Computed values

## substitutional La on the Zr site with a paired O vacancy at the 180° domain boundary on the (100) plane in polar Pca2₁ ZrO2, with the tetragonal pattern reversed and the polar layers in register, charge +1, defect at (0, 0, 0) and (0.25, -0.25, -0.25) of the non-polar parent's cell, 3-fold O site, one defect per 51 Å² of wall
PBEsol on r²SCAN+rVV10 geometries results
remark: not checked against measurements; the wall slides freely from some places; the wall is held partway through a step, so it depends on the defects' spacing; uncorrected for its images' field, which can attract the wall
defect binding energy at the domain wall, where positive values favour binding: 0.806 eV

## ferroelectric o-phase (Pca21) Hf0.5Zr0.5O2 (001) layer between two grounded N-terminated MoN (0001) contacts, 8-cation-plane slab with ordered cations, MoN in the NiAs structure epitaxially strained to the slab, atomically abrupt contacts, no domain walls, zero of polarization at cubic fluorite
TASK on r²SCAN+rVV10 geometries results
remark: not checked against measurements; the electrode is strained by up to 8.1%; an electrode reconstructed
electric field across the film thickness (negative when opposing the polarisation): 2.5 MV/cm

## the aqueous cleavage of the Al-As bond of AlCl2(H2O)-AsH2 (a cluster model of AlAs) by acid hydrolysis with H3O⁺, 3 further explicit waters, etchant at 1 mol/L, hydrolysis
LC-ωPBE-D3(BJ)/SMD//B3LYP-D4 results
remark: this method missed its lab check; the change with temperature is unreliable; the metal has fewer neighbors than in many solids, so may react far more easily than its film; the metal may hold too few waters; ωB97M-V's barriers on metals are below measured ones
log10 of the per-bond transition state theory rate in s⁻¹ at 80 °C in 1 M etchant: 6.1
log10 of the per-bond transition state theory rate in s⁻¹ at 160 °C in 1 M etchant: 5.5

## one added water molecule (whole or as two hydroxyls) in amorphous In-Ga-Zn oxide (In:Ga:Zn = 3:2:1), charge 0, as two hydroxyls, with O bonded to Ga at 1.92 Å, In at 2.19 Å, In at 2.40 Å, and O bonded to In at 2.07 Å, In at 2.13 Å
r2SCAN meta-GGA results
remark: a learned potential made the glass
highest harmonic vibrational frequency of the defect atoms (host fixed): 3531 cm-1
mean Bader atomic charge Q_B of the specified O atoms: -1.28 e

## H/Ge(001)-(2×1), band of the bend of GeH bonded to two Ge (the higher in wavenumber of 2 such; one mode per cell) at the reacting site after the step H* + H* → H2(g) (with both atoms from the first of two neighbouring top atoms that aren't dimerised (GeH-H and GeH-H); each site atom also has an outer H), lateral cell size 2.6 nm²
DFT (PBEsol) results
remark: not checked against measurements; the product may have lower forms; rough, from few k-points
total in-plane IR intensity per cell (both components added): 920 km/mol

## amorphous phase of In-Ga-Zn-O with 2:2:1 cation stoichiometry, O atom (bonded to 3 Ga; 3.77 Å from the defect) at interstitial H (charge -1; as H on metal; nearest metals Zn at 1.6 Å, In at 1.9 Å, In at 3.0 Å, Zn at 3.3 Å and Zn at 3.3 Å)
LAK on r²SCAN geometries results
remark: such values missed their lab check; a learned potential made the glass; usually not the lowest form at this charge; includes a lasting rearrangement of the glass
electric quadrupole coupling constant C_Q of the O-17 nucleus: 4.59 MHz

## an isolated pair of neutral Sb and Pt atoms, lowest electronic state found, the interaction energy over the bare nuclei's repulsion
scalar-relativistic r²SCAN results
remark: not checked against measurements
V(r)/[Z₁Z₂e²/(4πε₀r)] at a separation of 0.4 Å: 0.0600
V(r)/[Z₁Z₂e²/(4πε₀r)] at a separation of 0.45 Å: 0.0470
V(r)/[Z₁Z₂e²/(4πε₀r)] at a separation of 0.5 Å: 0.0376
V(r)/[Z₁Z₂e²/(4πε₀r)] at a separation of 0.6 Å: 0.0252
V(r)/[Z₁Z₂e²/(4πε₀r)] at a separation of 0.7 Å: 0.0169
V(r)/[Z₁Z₂e²/(4πε₀r)] at a separation of 0.8 Å: 0.0115

## OH-terminated amorphous SiO2 (4.1 OH nm⁻²), reaction O-H* + Hf(NMe2)4 → O-Hf(NMe2)3* + HNMe2 (Hf(NMe2)4 = tetrakis(dimethylamido)hafnium) at a full inhibitor layer of benzotriazole (bound by benzotriazole + OH* → C6H4N3* + H2O; 2.1 per nm²), less one molecule per cell,, at a gas pressure of 10 Pa, in a 1.45 nm² simulation cell
transition-state theory on rev-vdW-DF2//r²SCAN+rVV10 results
remark: not checked against measurements; one patch of a glass that a learned potential made; the reference layer relaxed to a lower form; the slab has a lower form; with estimated vibrations
log10 of the site-normalized net reaction rate in s⁻¹ at 150 °C, with competing channels neglected: -0.3
log10 of the site-normalized net reaction rate in s⁻¹ at 250 °C, with competing channels neglected: -1.0
log10 of the site-normalized net reaction rate in s⁻¹ at 350 °C, with competing channels neglected: -1.4

## six-coordinate site of α-AlF3(01-12), ligand transfer F* + AlCl(CH3)2 → Cl* + AlF(CH3)2, which hands Cl to a top Al atom (originally bonded to 6 F), lateral cell area of 1.92 nm²
rev-vdW-DF2//r²SCAN+rVV10 results
remark: r2SCAN+rVV10 missed its lab check on barriers; a higher saddle may lie on the way; a lower path may exist
E_a from the adsorbed state: 1.17 eV
E_TS relative to the separated reactants: -0.75 eV
reverse activation barrier relative to the adsorbed products: 1.62 eV
effective barrier including desorption, defined as the largest rise from any state to a later state: 2.47 eV

## gaseous SiEt(NMe2)⁻, doublet, anion of: (dimethylamido)(ethyl)silicon
ωB97X-D3(BJ) results
remark: more diffuse functions might bind the anion more; the ion is at best metastable
zero-point energy: 3.987 eV

## aqueous-phase Ta–O bond scission in the Ta2O5 cluster model TaO(OH)2-OTaO(OH)2 by CH3COOH, plus 3 explicit H2O, etchant conc. 1 M, route beginning with attachment of the incoming group to the metal
PBE0-D3(BJ)/SMD//B3LYP-D4 results
remark: this method missed its lab check; includes the metal's uptake of water; the metal may hold too few waters; forms with a further bridge, which can be much lower, were left out
ΔG of the product complex vs. separated reactants (25 °C): -43.0 kJ/mol

## clean AlN(0001) with a 2×2 Al-adatom reconstruction, reaction N2H4(g) → N2H3* + H* (dissociative adsorption; N2H3 goes to the Al rest atom and H to the Al adatom) at an adatom and the nearest rest atom (bare Al and bare Al), 1.00 nm² slab cell
transition-state theory on rev-vdW-DF2//r²SCAN+rVV10 results
remark: r2SCAN+rVV10 missed its lab check on barriers
log10 of the rate coefficient in s⁻¹ for crossing the barrier out of the adsorbed state at 1100 °C: 11.7
log10 of the rate coefficient in s⁻¹ for crossing the barrier out of the adsorbed state at 1350 °C: 12.0
log10 of the rate coefficient in s⁻¹ for crossing the barrier out of the adsorbed state at 1600 °C: 12.2